Computed values

formula  case  method  remark  result
surface reaction CH3C(CH)N(ads) + O(ads) → CH3C(C)N(ads) + OH(ads) on Mo(321)  -  r²SCAN+rVV10//rev-vdW-DF2  not checked against measurements  reaction energy with each species adsorbed separately 0.48 eV
the reaction MoO(NH)Cl3* → MoONCl3* + H* on Mo/N-terminated β-Mo2N(001)  -  RPBE//rev-vdW-DF2  this method puts whole depositions too far uphill  reaction energy with each species adsorbed separately 1.15 eV
the reaction CN* → C* + N* on Ru(10-11)  -  RPBE//rev-vdW-DF2  not checked against measurements  reaction energy with each species adsorbed separately -0.79 eV
reaction CO* → C* + O* on Si-terminated NiSi2(111)  -  optB88-vdW//rev-vdW-DF2  not checked against measurements  reaction energy with each species adsorbed separately 0.46 eV
conversion of surface-bound cyclo[C(C)CHCHCHCH] to cyclo[C(C)CCHCHCH] by O adatoms, with OH* as co-product, on Rh(111)  -  rev-vdW-DF2  not checked against measurements  reaction energy with each species adsorbed separately 0.89 eV
SiClF2(a) → SiClF(a) + F(a) on the Si-terminated (110) face of Mo5Si3  -  r²SCAN+rVV10//rev-vdW-DF2  not checked against measurements  reaction energy with each species adsorbed separately 0.15 eV
decomposition of adsorbed CH3C(CH)CH to adsorbed CH3CCH and adsorbed CH on Al/Ni-terminated NiAl(110)  -  optB88-vdW//rev-vdW-DF2  not checked against measurements  reaction energy with each species adsorbed separately 0.16 eV
a-SiO2 (4.1 OH/nm²) after the reaction O-H* + Ru(tmm)(CO)3 → O-Ru(CO)3(tmm·H)*  reaction Ru(CO)3(tmm·H)* + H2 → Ru(CO)2(tmm·H)(H2)* + CO, 1.45 nm² surface unit cell  optB88-vdW//r²SCAN+rVV10  not checked against measurements; one patch of a glass that a learned potential made; the slab has a lower form  ΔE, separated reactants → adsorbed products 0.94 eV; reaction energy between isolated reactants and isolated products 1.14 eV; product desorption energy 0.20 eV